DFT results

## Fe3Si [P63/mmc, no. 194]
HSEsol results
calculated bandgap energy: 0.00 eV
expt.: Fe3Si (Fm-3m): band gap = 0 eV (metallic, no gap)

## Ti2TaZn6 [P6/mmm, no. 191], (10-10)-oriented surface, 12.6 Å thick layer
r²SCAN results
average DOS within approximately ±0.2 eV of the Fermi level: 0.888 states/eV per atom

## CaRh2GaSi [I4mm, no. 107], (100)-oriented surface, 4.1 Å thick layer
r²SCAN+D3(BJ) results
average DOS within approximately ±0.2 eV of the Fermi level: 0.713 states/eV per atom

## K4Ru2OCl10 [I4/mmm, no. 139], tellurium dopant on a chlorine site (Te_Cl) (1-fold site), site fraction 1/20
r²SCAN results
substitutional energy: 2.29 eV

## BaYb2NiO5 [Immm, no. 71], (100)-oriented surface, 3.7 Å thick layer
LDA results
remark: doubtful: it includes the strain energy of another functional's geometry
surface formation energy: 1.29 J/m²

## Cu3SbS4 [Fmm2, no. 42]
GGA-PBEsol results
average DOS within approximately ±0.4 eV of the Fermi level: 0.324 states/eV per atom

## W3MoRu12 [Pmm2, no. 25]
r²SCAN results
unit-cell edge length a: 4.338 Å
unit-cell parameter b: 5.468 Å
unit-cell edge length c: 9.463 Å

## Mg2ZrRh [I4/mmm, no. 139], (100)-oriented surface, 4.3 Å thick layer
HSE06 results
workfunction: 3.62 eV